Within r2SCAN+rVV10, the reaction Ru(dmpd)* + H2 → RuH* + Hdmpd on hydroxylated monoclinic ZrO2(-111), with 4.5 bridging OH per nm², carrying the product of O-H* + Ru(dmpd)2 → O-Ru(dmpd)* + Hdmpd (1.33 nm² supercell) (remark: a structure isn't fully relaxed; the precursor's own reaction is doubtful) is found to have a final-state (FS) bond length of the new Ru–H bond of 1.56 Å. The reaction Ru(EtCp)* + H2 → RuH* + EtCpH on Cu2O(100) with 5.6 bridging OH per nm² (a model of copper's native oxide), carrying the product of O-H* + Ru(EtCp)(NC4H4) → O-Ru(EtCp)* + pyrrole (1.43 nm² supercell) was studied in r2SCAN+rVV10 (remark: the precursor's own reaction is doubtful), where its final-state (FS) bond length of the new Ru–H bond equals 1.62 Å. The reaction Ru(EtCp)* + H2 → RuH* + EtCpH on Si(100)-(2×1), with one H on each dimer atom, carrying the product of Si-H* + Ru(EtCp)(dmpd) → Si-Ru(EtCp)* + Hdmpd (1.18 nm² cell) was studied in r2SCAN+rVV10 (remark: other bonds change too; the reference surface relaxed to a lower form), where its final-state (FS) bond length of the new Ru–H bond equals 1.56 Å.